Simulation summary

rigid-ion Morse (force field) predicts that Sn3GeO8 (space group C2/m) (-1.5% biaxial strain in the (001) plane) has a strain-induced change in total energy of 5.902 meV atom⁻¹ and an avg. in-plane stress (+ = tension) of -5.642 GPa.
PET-OMat-S (machine-learned potential) gives CoNi2Si6 (space group P-3m1) (-4.5% biaxial strain in the (0001) plane, other dimensions held) a strain-induced change in total energy of 66.66 meV atom⁻¹ and an avg. in-plane stress (+ = tension) of -20.31 GPa.
PET-OMat-S+D3(BJ) (machine-learned potential) gives Ba3Ti2ZrO9 (space group Cmmm) (-2.4% (001) biaxial strain, out-of-plane dimension fixed) a strain-induced change in total energy of 20.73 meV atom⁻¹ and an avg. in-plane stress (+ = tension) of -10.96 GPa.
vdW-DF gives MnSe (space group R-3m) (-2% isotropic strain within the (0001) plane) (remark: doubtful: it includes the strain energy of another functional's geometry) a strain-induced change in total energy of 19.76 meV atom⁻¹.